Simulation summary

[r2SCANh] AsCaMg2P (#156): cell volume per atom = 22 Å3/atom
[GGA-PBEsol] HfFeB4 (Cmmm), (010) surface, 9.0 Å film: work function φ = 4.7 eV
[GGA-PBEsol] ordered Sn0.1875Ge0.4375Si0.375 (#8), aluminum-on-germanium substitution (site 2 of 7), 1 out of 14: DOS near E_F (about ±0.4 eV) = 0.114 states/eV per atom
[WC] Sr9In3O2 (P-3), Ga substituting for In (site 1 of 2), 1 in 9: DOS near E_F (about ±0.4 eV) = 0.806 states/eV per atom
[GGA-PBEsol] AlF6Ir (#148), ruthenium-on-iridium substitution, 1 out of 4: substitution energy E_sub = -1.0 eV
[HSE] MgF2, (110) film, about 10 Å thick, with Br for the outermost F: computed minimum vertical band gap = 2.368 eV
[optB88-vdW] Al4Ir3Ru3Ti2 (#44): DOS near E_F (about ±0.4 eV) = 0.265 states/eV per atom
[GGA-PBEsol] Ge3Ta2Zr3 (#193), neutral zirconium monovacancy, relative to the pure elements, supercell of 32 atoms: formation enthalpy = 3.1 eV
[r2SCAN+D3(BJ)] HfS3Se3Sn2 (#146), neutral oxygen interstitial defect, 36-site supercell: maximum displacement of a host atom from its unrelaxed position = 0.571 Å
[PET-MAD-S 1.6+D3(BJ) (machine-learned potential)] SSeW (#62), neutral sulfur monovacancy, relative to the pure elements, supercell of 24 atoms: formation enthalpy = 3.9 eV
[r²SCAN] Si2VZr2 (#127): DOS near E_F (about ±0.2 eV) = 0.519 states/eV per atom
[HSE] Li3SSe3Ta (#160), chlorine-on-selenium substitution, 1 out of 12: substitution energy E_sub = 0.6 eV
[HSE12s] B2O9S2, neutral boron monovacancy in a sheet, 52-site supercell (remark: doubtful): electron affinity (EA) = 9.0 eV
[PBE0] Ba2O15Rh8S (#160): computed largest energy gap near the Fermi level = 2.049 eV
[GGA-PBEsol] Heusler MgPd2Sb: formation enthalpy = -0.6 eV/atom
[OFR2] RbCdIrCl6 (P312) (remark: doubtful: it includes the strain energy of another functional's geometry): formation enthalpy = -1.2 eV/atom